DFT results

Calculations on Ba3Al5 (P63/mmc, #194) (after r2SCAN structural relaxation) with r2SCAN + SOC yield an average Fermi velocity of 4.30 ×10⁵ m/s.
Calculations on YNiIn (P-62m, #189) (after r2SCAN structural relaxation) with hybrid DFT (HSE06) yield an average Fermi velocity of 5.11 ×10⁵ m/s.
Calculations on LaCu2Ge2 (I4/mmm, #139) (after r2SCAN structural relaxation) with r2SCAN + SOC yield an average Fermi velocity of 8.00 ×10⁵ m/s.
Calculations on CaPdSn (Pnma, #62) (r2SCAN-optimized geometry with lattice parameters b < a < c) with DFT (PBEsol) yield an average Fermi velocity of 5.75 ×10⁵ m/s.
With DFT (r2SCAN), we obtain for shandite-type Pd3Pb2Se2 (after r2SCAN structural relaxation) an average Fermi velocity of 3.77 ×10⁵ m/s.
With hybrid DFT (HSE06), we obtain for SrAg2Ge2 (I4/mmm, #139) (after r2SCAN structural relaxation) an average Fermi velocity of 10.1 ×10⁵ m/s.
Calculations on A15 Nb3Os (after r2SCAN structural relaxation) with DFT (r2SCAN) yield an average Fermi velocity of 5.05 ×10⁵ m/s.
With DFT (PBEsol), we obtain for antiperovskite La3AlC (after r2SCAN structural relaxation) an average Fermi velocity of 3.48 ×10⁵ m/s.